| Compound | Space group | Case | Functional | Remark | Result |
|---|---|---|---|---|---|
| K5Li2EuF10 | Pnma | - | r2SCAN meta-GGA | - | root-mean-square displacement of K along one axis at 298 K 0.124 Å; root-mean-square displacement of Li along one axis at 298 K 0.112 Å; root-mean-square displacement of Eu along one axis at 298 K 0.084 Å; root-mean-square displacement of F along one axis at 298 K 0.124 Å |
| monoclinic Sr6TeSe5 | C2/m | at 600 kelvin | r²SCAN+rVV10 | - | phonon thermal conductivity in the a direction inside one 100 nm grain 2.8 W m-1 K-1; single-grain lattice thermal conductivity κl (b axis, 100 nm grain) 2.5 W m-1 K-1; lattice thermal conductivity along the c axis within a single 100 nm grain 2.8 W m-1 K-1 |
| hexagonal AlGaTe2 | P-6m2 | - | r2SCAN meta-GGA | - | no 2.916; refractive index for light polarized along the c axis 2.524 |
| MnSn2I6 | P-31m | - | r²SCAN+U+rVV10 | without LO-TO splitting | top zone-centre optical mode 153 cm⁻¹ |
| LaPdTl | P-62m | - | r2SCAN meta-GGA | - | percent expansion of the a axis for 1% volume expansion 0.31; relative change in cell parameter c (%) for a relative volume change of 1% 0.38 |
| cubic MgK6Br8 | Fm-3m | - | r²SCAN+rVV10 | - | F_vib(50 K) 18 meV/atom; F_vib(100 K) 11 meV/atom; F_vib(200 K) -19 meV/atom; F_vib(298 K) -60 meV/atom; F_vib(600 K) -230 meV/atom; F_vib(1000 K) -516 meV/atom |
| orthorhombic GaPtLa | Pnma | - | r2SCAN meta-GGA | without LO-TO splitting | top zone-centre optical mode 183 cm⁻¹ |
| CaMnSiO4 | Pnma | at 600 K | r²SCAN+U | - | a-axis phonon thermal conductivity κph 2.0 W m-1 K-1; LTC along the b-axis 2.9 W m-1 K-1; lattice part of the thermal conductivity along c 3.0 W m-1 K-1 |
| cubic BeCd3Se4 | P-43m | at 300 kelvin | r²SCAN+rVV10 | - | lattice thermal conductivity 5.2 W m-1 K-1; phonon thermal conductivity of the isotopically pure crystal 5.3 W m-1 K-1; phonon thermal conductivity for a grain size of 100 nm 2.9 W m-1 K-1; lattice thermal diffusivity (D_lat) 3.3 mm²/s; volumetric heat capacity at constant volume 1.54 MJ/(m³ K); heat-capacity-weighted relative anharmonic linewidth (% of phonon frequency) 1.3 |
| orthorhombic GaNaK2P2 | Ibam | electron carriers | r²SCAN with spin–orbit coupling | - | Seebeck coefficient at 900 K and a carrier concentration of 1e+18 cm⁻³ -735 μV/K; Seebeck coefficient at 900 K and a carrier concentration of 1e+19 cm⁻³ -537 μV/K; Seebeck coefficient at 900 K and a carrier concentration of 1e+20 cm⁻³ -342 μV/K; Seebeck coefficient at 900 K and a carrier concentration of 1e+21 cm⁻³ -163 μV/K |
| CdGeN2 | Pna21 | at 300 K | r2SCAN meta-GGA | - | third-order anharmonic force in classically sampled thermal configurations as a percent of the harmonic force 15; percent 4-phonon contribution to τ⁻¹ of heat-carrying phonons 4; Wigner coherence term as a percentage of total κL 1 |
| Mg2VF6 | P42/mnm | - | r²SCAN+U | - | convex hull distance ΔE_hull 4 meV/atom; density 3.46 g/cm³ |